First-principles data

At the optB88-vdW//r²SCAN+rVV10 level, the reaction O-[C3H9Si]* + Hf(OtBu)4 → O-Hf(OtBu)3* + [C3H9Si]OtBu (Hf(OtBu)4 = tetrakis(tert-butoxo)hafnium) at a full inhibitor layer of (dimethylamino)trimethylsilane (bound by SiMe3(NMe2) + H* → SiC3H9* + C2H7N; 2.8 per nm²) on amorphous SiO2 with 4.1×10¹⁴ OH/cm² (1.45 nm² supercell) (remark: not checked against measurements; one patch of a glass that a learned potential made; the slab has a lower form) shows an E_TS relative to the separated reactants of 1.61 eV, a barrier height measured from the adsorbed state of 2.81 eV, a reaction energy to the adsorbed products, relative to the separated reactants of 1.36 eV and a reaction energy from the separated reactants to the separated products of -0.42 eV.
At the DFT (r2SCAN) level, a vacancy of Si next to interstitial O in diamond cubic Si (Fd-3m) (net spin 1 μB at charge +1 and 0 μB at charge 0) (remark: a lower electronic state was found; one charge would lose its carrier to a band; such energies were too low in their lab check) shows a vertical emission energy for radiative capture of an electron by the defect in charge state +1 of 0.63 eV and a vertical hole photoionization energy of the defect in charge state +1 of 0.14 eV.
At the r²SCAN ΔSCF on r²SCAN+rVV10 geometries level, a C atom (bonded to 3 H and N; one of 2 alike) of intact adsorbed HNMe2 on a-HfO2 with OH coverage of 6.7 nm⁻² (θ = 0.84 nm⁻²) (remark: not checked against measurements; one small patch, and a learned potential made the glass) shows a core-level C 1s binding-energy shift (relative to C bonded to 3 H and N in gaseous HNMe2) of -0.63 eV, an initial-state part of the C 1s shift (relative to C bonded to 3 H and N in gaseous HNMe2) of 0.65 eV and a final-state (screening) part of the C 1s shift (relative to C bonded to 3 H and N in gaseous HNMe2) of -1.28 eV.
At the PBEsol ΔSCF on r²SCAN+rVV10 geometries level, a C atom (bonded to H and 2 C) of intact adsorbed hexafluoroacetylacetone (enol) on bare amorphous InGaZnO4 (coverage 0.86 per nm²) (remark: not checked against measurements; one small patch, and a learned potential made the glass; at best metastable, as a reacted form is lower; a bond of the surface opens) shows a ΔBE(C 1s) vs. C bonded to H and 2 C in Hhfac(g) of -1.34 eV.
At the r²SCAN+rVV10//rev-vdW-DF2 level, *MoBr3 → *MoBr2 + *Br over Mo(111) (remark: the same calculation in rev-vdW-DF2 missed its lab check; the saddle is mainly another motion than the bond's breaking) shows an activation energy from the adsorbed reactant of 0.13 eV.
According to r²SCAN on r²SCAN+rVV10 geometries, a surface Si atom (bonded to 3 N, and to N of the adsorbate; 0.3 Å below the adsorbate-free surface's top heavy atom) beside intact adsorbed aniline on clean β-Si3N4(0001) surface (θ = 0.67 nm⁻²) (remark: the surface is metastable, as it has a lower form) has a ground-state QTAIM charge of Si of 3.04 e and an atoms-in-molecules (AIM) charge on Si with the core vacancy present and its charge counted of 2.95 e.
At the r²SCAN+rVV10 level, TiCl4 adsorbed on a full inhibitor layer of aniline (bound by aniline → C6H6N* + ½ H2; 1.9 per nm²), less one molecule per cell, on bare Ru(0001) (1.57 nm² cell) (remark: not checked against measurements) shows a ΔE_ads for the molecularly adsorbed state (negative = stable) of -3.43 eV.
At the ωB97M-V//ωB97X-D3(BJ) level, gaseous Pt(CO)2(NCMe) (name: (acetonitrile)dicarbonylplatinum) shows a Pt 5d weight in the hole orbital created by vertical ionization of 57 %, a C 2p weight in the hole orbital created by vertical ionization of 15 %, a C 2s weight in the hole orbital created by vertical ionization of 14 %, an O 2p weight in the hole orbital created by vertical ionization of 9 %, a fraction of the vertically ionized orbital outside the occupied free-atom shells of 5 % and a root-mean-square orbital radius r_rms of the electron removed by vertical ionization of 1.7 Å.